## La6Zn5In (space group Cmmm, #65)
r2SCAN meta-GGA results
shear modulus: 22.6 GPa
Young's modulus: 58.6 GPa
Poisson ratio: 0.30
density: 6.47 g/cm³
hydrostatic bulk modulus: 47.8 GPa
universal anisotropy index: 1.5

## V3CrC (space group C2/m)
r2SCAN meta-GGA results
shear modulus: 116 GPa
Young's modulus: 286 GPa
Poisson ratio: 0.24
density: 6.21 g/cm³
hydrostatic bulk modulus: 182 GPa
universal anisotropy index: 0.27

## Ba2Cu2SeSF2 (space group P4mm, #99)
r2SCAN meta-GGA results
shear modulus: 27.8 GPa
Young's modulus: 72.7 GPa
Poisson ratio: 0.31
density: 5.80 g/cm³
hydrostatic bulk modulus: 63.1 GPa
universal anisotropy index: 0.40

## V6PdSb (space group Pm-3, #200)
r2SCAN meta-GGA results
shear modulus: 73.7 GPa
Young's modulus: 187 GPa
Poisson ratio: 0.27
density: 7.52 g/cm³
hydrostatic bulk modulus: 134 GPa
universal anisotropy index: 0.21